Calculated properties

Formula	Space group	System	Functional	Remark	Result
PSG with a 1:8 P:Si atomic ratio (modeled as Si32P4O74)	-	reaction P-O + H2O → P-OH + H-O of one molecule with one P-O bond, one bond chosen as representative, 1.59 Å long, coordination 4 O at the attacked P and 2 P at the leaving O, angle at that O 133°	transition-state theory on r2SCAN+rVV10	not checked against measurements; the glass is a bond-switching model; the highest of 2 saddles; the H passes by way of another atom; a higher saddle may lie on the way; no tunnelling or back reaction	decadic logarithm of the kinetic prefactor in s⁻¹ with the zero-point vibrational term at 25 °C 13.3; log10 of the rate constant in s⁻¹ from the pre-reaction complex at 400 °C -3.2; log10 of the rate in s⁻¹, normalized per bond, at the equilibrium gas loading for 1 bar and 400 °C -6.4; decadic logarithm of the kinetic prefactor in s⁻¹ with the zero-point vibrational term at 400 °C 12.2; log10 of the rate constant in s⁻¹ from the pre-reaction complex at 900 °C 3.0; log10 of the rate in s⁻¹, normalized per bond, at the equilibrium gas loading for 1 bar and 900 °C -1.6
monoclinic hafnia	P2_1/c, #14	Al(Hf)-N(O), charge +1, spin 1/2, on the O site with 3 Hf at a mean 2.08 Å, about C1 symmetry, nucleus: O with 3 Hf at 2.06 to 2.11 Å, 2.62 Å from the atom with the most spin	HSE06	this charge is never the stable one	smallest-magnitude principal value of the ¹⁷O hyperfine tensor -3.09 MHz; ¹⁷O HFC principal value A_ii (second largest in magnitude) -3.39 MHz; ¹⁷O principal hyperfine coupling constant (largest in magnitude) -11.7 MHz; core spin-polarisation contribution to A_iso(¹⁷O) 2.03 MHz
R3m InGaZnO4 with 25% of the In atoms replaced by Ce (3.1×10²¹ cm⁻³)	-	gallium and zinc occupying different crystal layers, neutral dopant superlattice, r2SCAN cell parameters of the undoped host, SOC excluded	TASK on r2SCAN geometries	not checked against measurements; dopant states pin the Fermi level, so the carrier count is an estimate	mean energy of the third-lowest majority-spin Ce f level in the conduction band (above the valence band edge) 4.76 eV; bottom of the third-lowest majority-spin Ce f level in the conduction band (above the valence band edge) 4.58 eV; top of the third-lowest majority-spin Ce f level in the conduction band (above the valence band edge) 4.91 eV; filling of the third-lowest majority-spin Ce f level in the conduction band 0.0 %; share on Ce of the third-lowest majority-spin Ce f level in the conduction band 96 %
wurtzite aluminum nitride	P6_3mc, #186	As(Al), most stable geometry for each charge state	r2SCAN	not checked against measurements	(2+/0) CTL above the VBM 2.63 eV; pressure coefficient of the (+2/0) transition level relative to the valence band maximum 19 meV/GPa; d[E_C − ε(+2/0)]/dP 23 meV/GPa